DFT results

DFT-PBEsol predicts that LaWN3 (space group Pm) has a ρ$_{calc}$ of 9.501 g cm⁻³, an average nearest-neighbor distance of 2.017 Å, an a of 4.016 Å, a unit-cell edge length b of 3.921 Å, a c-axis length of 4.049 Å and a cell angle beta (conventional cell) of 90.78 deg.
DFT-r2SCAN predicts that orthorhombic La$_{6}$TlIn$_{3}$ (space group Pmm2, no. 25) has a ρ$_{calc}$ of 7.066 g cm⁻³, an average nearest-neighbor distance of 3.145 Å, an a of 5.303 Å, a unit-cell edge length b of 8.275 Å, a c-axis length of 7.403 Å and an avg. distance from In to its 9 NNs of 3.372 Å.
DFT-PBEsol gives Eu2Rh4AsP3 (space group Amm2) a ρ$_{calc}$ of 9.153 g cm⁻³, an average nearest-neighbor distance of 2.477 Å, an a of 5.641 Å, a unit-cell edge length b of 5.637 Å, a c-axis length of 10.08 Å and a mean distance between the rhodium site and the 4 closest atoms of 2.406 Å.
DFT-r2SCAN predicts that MoW3Se12 (space group R-3) has a ρ$_{calc}$ of 7.433 g cm⁻³, an average nearest-neighbor distance of 2.479 Å, an a of 12.63 Å, a c-axis length of 7.740 Å, an avg. distance from W to its 6 NNs of 2.482 Å and an avg. distance from Mo to its 6 NNs of 2.488 Å.
DFT-HSE06 gives CsPbInCl6 (space group P312) (-2.4% uniaxial strain along [11-20]) a ρ$_{calc}$ of 3.271 g cm⁻³, an average nearest-neighbor distance of 2.685 Å, a minimum first-shell distance around Pb of 2.886 Å, a largest Pb–ligand distance in the first coordination shell of 2.925 Å and a mean transverse normal strain of 1.053 %.
r2SCAN+D3(BJ) predicts that BiSbTe2S (space group P2/m) has a ρ$_{calc}$ of 6.651 g cm⁻³, an average nearest-neighbor distance of 2.951 Å, an a of 7.294 Å, a unit-cell edge length b of 4.201 Å, a c-axis length of 10.36 Å and a cell angle beta (conventional cell) of 103.6 deg.
DFT-r2SCAN gives trigonal InAl$_{4}$BSb$_{6}$ (space group P3m1, no. 156) a ρ$_{calc}$ of 4.670 g cm⁻³, an average nearest-neighbor distance of 2.593 Å, an a of 4.315 Å, a c-axis length of 21.26 Å and an average distance from the Sb site to its first coordination shell of 2.637 Å.
DFT-r2SCAN gives rhombohedral Mg$_{7}$Se$_{3}$Te$_{4}$ (space group R3m, no. 160) a ρ$_{calc}$ of 3.576 g cm⁻³, an average nearest-neighbor distance of 2.662 Å, an a of 4.411 Å, a c-axis length of 75.86 Å and a mean distance between the magnesium site and the 4 closest atoms of 2.707 Å.
r2SCAN+D3(BJ) predicts that ZrSnPtTe6 (space group Cm) has a ρ$_{calc}$ of 7.264 g cm⁻³, an average nearest-neighbor distance of 2.791 Å, an a of 20.23 Å, a unit-cell edge length b of 4.044 Å, a c-axis length of 6.540 Å and a cell angle beta (conventional cell) of 90.00 deg.
DFT-PBEsol predicts that tetragonal Mn$_{2}$FeZn (space group P4/mmm, no. 123) has a ρ$_{calc}$ of 8.283 g cm⁻³, an average nearest-neighbor distance of 2.472 Å, an a of 3.929 Å, a c-axis length of 3.002 Å and a mean distance between the zinc site and the 12 closest atoms of 2.574 Å.
DFT-r2SCAN predicts that MgLa3N (space group Pm-3m) has a ρ$_{calc}$ of 5.431 g cm⁻³, an average nearest-neighbor distance of 2.805 Å, an a of 5.182 Å and a mean distance between the lanthanum site and the 2 closest atoms of 2.591 Å.
DFT-r2SCAN gives tetragonal CaCu$_{2}$Si$_{2}$N (space group I4/mmm, no. 139) a ρ$_{calc}$ of 4.478 g cm⁻³, an average nearest-neighbor distance of 2.080 Å, an a of 3.799 Å, a c-axis length of 12.20 Å and a mean distance between the copper site and the 4 closest atoms of 2.320 Å.